DFT results

According to r2SCAN, the Zr-Cr-Al compound ZrCrAl₅ (P4/mmm, No. 123) has a ħω_p of 4.89 eV, an rms Fermi velocity ⟨v_F²⟩^(1/2) of 6.65 ×10⁵ m/s, a figure of merit ρ_0λ of 14.4 ×10⁻¹⁶ Ω m², a minimum plasma energy ħω_p of 4.74 eV, an ω_p,max of 5.17 eV and a resistivity scaling figure of merit ρλ for the best axis of 12.5 ×10⁻¹⁶ Ω m².
According to r2SCAN shifted to the HSE06 gap, cesium potassium platinum fluoride (CsKPtF₆) (P3̄1c, No. 163) has an ordinary refractive index at 589 nm of 1.48 and a c-axis refractive index at 589 nm of 1.47.
According to r2SCAN, the Co-Al compound Co₃Al (Cmcm, No. 63) has a Co 3d contribution to N(E_F) in states per eV per Co atom of 0.76 and an Al 3p contribution to N(E_F) in states per eV per Al atom of 0.21.
At the r2SCAN level, the Ag-Zn-Al compound Ag₆ZnAl (P6̄m2, No. 187) shows an Al NQCC (absolute value) of 0.348 MHz and a highest Al NQR frequency of 0.104 MHz.